orthorhombic Sm₃Ir [No. 62] was studied in r2SCAN, where its total spin moment without the 4f contribution (with SOC) equals 0.15 μB per formula unit.
triclinic Tb₆IrBr₁₀ [No. 2] was studied in r2SCAN+rVV10, where its total spin moment without the 4f contribution (with SOC) equals 0.87 μB per formula unit.
Within r2SCAN, orthorhombic Er₇Ni₂Te₂ [No. 44] is found to have a total spin moment without the 4f contribution (with SOC) of 0.64 μB per formula unit.
rhombohedral Cs₂TmTe₃O₁₂ [No. 166] was studied in r2SCAN, where its total spin moment without the 4f contribution (with SOC) equals 1.00 μB per formula unit.
hexagonal Ho₅Sb₃ [No. 193] was studied in r2SCAN+rVV10, where its total spin moment without the 4f contribution (with SOC) equals 1.12 μB per formula unit.
Er5Sb3 [P63/mcm] was studied in r2SCAN+rVV10, where its total spin moment without the 4f contribution (with SOC) equals 1.11 μB per formula unit.